crystal & space group & case & functional & remark & result \\
\hline
In3NP2 (100) & Imm2 & 7.9 Å film & MS-PBEl & - & ionization energy 5.25 eV \\
SrMgAgZn intermetallic & R3m & - & GGA-PBEsol & - & volume 25.1 Å³/atom \\
TiV2 intermetallic & I4/mmm & (110) slab, 6.4 Å film & PET-MAD-S 1.6 (machine-learned potential) & - & surface energy 2.44 J/m2 \\
Hf4ZrCo5 intermetallic & P4/mmm & (110) slab, 8.8 Å film & HISS & doubtful & work function 4.04 eV \\
ScPdGa intermetallic & P-62m & (10-10) slab, 12.6 Å film & GGA-PBEsol & - & surface energy 1.78 J/m2 \\
MnC4N6 & P42/mnm & B substituting for C, 12.5% B & r2SCAN+rVV10 & not the ground state; doubtful: it relaxed to a cell whose proportions differ from the given one's by over 8% & net spin moment of the cell 9 μB; largest spin moment on one atom 4.308 μB \\
Ti3Ni3PtBi4 intermetallic & Cm & - & HSE & - & calculated band gap 0.50 eV \\
Y8ZnTe4Se3 & R-3m & neutral Zn-on-Y antisite (next to 2 Se, 3 Te and 1 Zn), 32-atom cell & optB88-vdW & - & density of states within about 0.4 eV of the Fermi level 0.428 states/eV per atom \\